Calculated properties

[r2SCAN+U] Cu1 Mn1 O6 Te1 in P4₂nm, tetragonal: magnetic moment on the copper atom = -0.85 Bohr magnetons, magnetic moment on the manganese atom = 2.99 Bohr magnetons
[r²SCAN] Fe4 Rh1 in R3̄m, rhombohedral: magnetic moment on the rhodium atom = 0.99 Bohr magnetons
[r²SCAN] Cd1 F6 K1 Zn1 in P312, trigonal: magnetic moment on the cadmium atom = 0.06 Bohr magnetons, magnetic moment on the zinc atom = 0.24 Bohr magnetons, magnetic moment on the fluorine atom = 0.12 Bohr magnetons
[r²SCAN] Ca8 Mg2 Ni1 in C2/m, monoclinic: magnetic moment on the nickel atom = -0.11 Bohr magnetons